| formula | space group | system | method | remark | result |
|---|---|---|---|---|---|
| ordered Cd₀.₂Zn₀.₈Te₀.₅S₀.₁Se₀.₄ | Pm | - | LDA | - | mean distance from S to its 4 nearest neighbours 2.451 Å; mean distance from Te to its 4 nearest neighbours 2.611 Å |
| LaO₃Y | P3m1 | - | HSE06@PBE | - | theoretical widest gap near the Fermi level 5.862 eV; theoretical gap between filled and empty levels 5.862 eV |
| ordered Mg₂AsBr₀.₇₅Cl₀.₂₅ | R3̄m | - | HSE06@PBE | - | theoretical band gap 1.4 eV |
| ordered Hf₀.₂Ti₀.₈N(001) | I4/m | 8.7-Å-thick slab | r2SCAN | - | density of states within about 0.2 eV of the Fermi level 0.442 states/eV per atom |
| Ga₂InN₃ | P6₃mc | neutral vacancy on the Ga sublattice (site 1 of 2), supercell size: 36 atoms, reference: pure elements | SevenNet-0 (machine-learned potential) | - | formation energy 6.6 eV |
| C₅W₆(110) | C2/m | 13.1-Å-thick slab | r2SCAN | - | surface energy 2.2 J/m² |
| GeSb₂Te₄ | R3m | - | rev-vdW-DF2 | - | volume 31 Å³ per atom |
| SeTi(001) | Pnma | 9.3-Å-thick slab | SevenNet-0 (machine-learned potential) | - | surface energy 0.7 J/m² |
| CGa₂O | R3m | - | r²SCAN+rVV10 | - | density of states within about 0.4 eV of the Fermi level 0.091 states/eV per atom |
| GeNiPd(100) | Pmn2₁ | 5.9-Å-thick slab | PBEsol | - | surface energy 1.6 J/m² |
| ordered Ge₀.₅Si₂.₅N₄ | I4̄ | substitutional Sb impurity at the Si site (site 2 of 2), site fraction 1/10 | RPBE | doubtful: the moment doesn't fit the electron count, so bands are partly filled on this k-mesh | net spin moment of the cell 0.796 μB; largest spin moment on one atom 0.149 μB |
| C₅Si₃V₂ | P3m1 | neutral vacancy on the Si sublattice (site 2 of 3), supercell size: 40 atoms, reference: pure elements | MACE-MPA-0 (machine-learned potential) | - | formation energy 5.3 eV |